{"compound": "cubic In₂MnZnF₆ (indium manganese zinc fluoride)", "space_group": "Fm-3m, #225", "system": "-1% uniaxial strain along [110]", "method": "HSE06 hybrid DFT", "total magnetic moment per atom [Bohr magnetons per atom]": 0.5}
{"compound": "tetragonal CeRhNiSnSb", "space_group": "P4/nmm, #129", "method": "DFT (PBEsol)", "total magnetic moment per atom [Bohr magnetons per atom]": 0.1}
{"compound": "trigonal Sr₃HfTiMnO₉", "space_group": "P3m1, #156", "method": "DFT (PBEsol)", "total magnetic moment per atom [Bohr magnetons per atom]": 0.2}
{"compound": "tetragonal Re-Ni-Pd-Cu compound ReNi₂Pd₂Cu₃", "space_group": "P4mm, #99", "method": "DFT (PBEsol)", "total magnetic moment per atom [Bohr magnetons per atom]": 0.2}
{"compound": "orthorhombic VSi₂C₃", "space_group": "Cmc2₁, #36", "system": "Cmc21 order with 56% unlike pairs", "method": "MN15-L", "total magnetic moment per atom [Bohr magnetons per atom]": 0.2}
{"compound": "monoclinic ordered Cd₂Mn₃Te₀.₅S₁.₅Se₃", "space_group": "Pm, #6", "system": "on the lattice of Cd4Zn6TeS3Se6", "method": "DFT (PBEsol)", "total magnetic moment per atom [Bohr magnetons per atom]": 1.5}
{"compound": "cubic Zr-Nb-Mn compound ZrNbMn₄", "space_group": "F-43m, #216", "system": "spins up-up-down-down", "method": "GAM", "total magnetic moment per atom [Bohr magnetons per atom]": 0.0}
{"compound": "tetragonal CrCo₂Ge (chromium cobalt germanide)", "space_group": "P4/mmm, #123", "method": "OFR2", "total magnetic moment per atom [Bohr magnetons per atom]": 1.0}
{"compound": "hexagonal RbPuCO₅", "space_group": "P6₃/mmc, #194", "method": "HSE06 hybrid DFT", "total magnetic moment per atom [Bohr magnetons per atom]": 0.4}
{"compound": "triclinic La₄Ni₃PtO₁₀ (lanthanum nickel platinum oxide)", "space_group": "P-1, #2", "system": "-3% biaxial strain in the (001) plane, other dimensions held", "method": "DFT (PBEsol)", "total magnetic moment per atom [Bohr magnetons per atom]": 0.2}
{"compound": "tetragonal Fe-Pt-Pd compound FePt₃Pd₁₂", "space_group": "P4/mmm, #123", "method": "r2SCAN meta-GGA", "total magnetic moment per atom [Bohr magnetons per atom]": 0.5}
{"compound": "CaRuPb2O6", "space_group": "R-3", "system": "+4.5% uniaxial strain along [1-100]", "method": "r²SCAN+rVV10", "total magnetic moment per atom [Bohr magnetons per atom]": 0.2}